First-principles data

Task: estimate the HSE06 result for a (010)-oriented surface of InGa$_{2}$AsSb$_{2}$ (Imm2) (12.9 Å film).
Answer: mean nearest-neighbour (NN) spacing 2.555 Å, film thickness (nucleus to nucleus) 11.48 Å and shortest interatomic contact 2.440 Å

Q: What does WC give for HfNiGe (P63mc) (remark: doubtful: it includes the strain energy of another functional's geometry)?
A: The formation energy from the elements is -0.78 eV/atom.

Q: What does PBEsol give for a (110)-oriented surface of Hf$_{4}$RhIn (P4/mmm) (4.6 Å film)?
A: The surface energy σ is 1.79 J/m².

Q: What does HSE06 give for a 2D form of Mo$_{2}$S$_{2}$SeTe (remark: doubtful)?
A: The ionization potential (IP) is 5.50 eV.

Q: What does rVV10 give for LuH$_{2}$Br (R-3m)?
A: The formation energy from the elements is -1.15 eV/atom.

Q: What does HSE06 give for the (010) surface of MgHg4Te5 (R3m) (4.6 Å film)?
A: The ionization potential (IP) is 5.61 eV.

Task: estimate the PBEsol result for a (001)-oriented surface of cubic NaO$_{3}$Cl (9.9 Å film).
Answer: ionization potential (IP) 6.73 eV

Q: What does HSE06 give for a (11-20)-oriented surface of TaAlN$_{2}$ (P3m1) (9.3 Å film) (remark: doubtful)?
A: The calculated direct band gap is 0.866 eV.

Q: What does PBEsol give for a substitutional F impurity at the N site ($\mathrm{F_{N}}$) (next to 4 Hf and 2 W) in HfW$_{3}$N$_{2}$ (P4mm) (1 in 8)?
A: The density of states within about 0.4 eV of the Fermi energy is 0.403 states/eV per atom.

Q: What does PBEsol give for the neutral O self-interstitial ($\mathrm{O_{i}}$) in MgMnCo$_{3}$O$_{8}$ (C2) (26-atom cell, from the pure elements)?
A: The defect formation energy is 1.31 eV.

Q: What does vdW-DF-cx give for a substitutional Cu impurity at the Mn site ($\mathrm{Cu_{Mn}}$) (4-fold site) in Mn$_{5}$NiS$_{8}$ (I-4m2) (1 in 10) (remark: doubtful: it includes the strain energy of another functional's geometry)?
A: The ΔE$_{sub}$ is 0.11 eV.

Task: estimate the r2SCAN result for Sb substituting for Si in Pt3Si (Pnma) (1 in 8).
Answer: unit-cell parameter a 5.694 Å, unit cell dimension b 7.638 Å, lattice parameter c 5.601 Å, average of the 6 shortest interatomic distances from the doping site 2.634 Å and volumetric strain based on volume per atom 2.582 %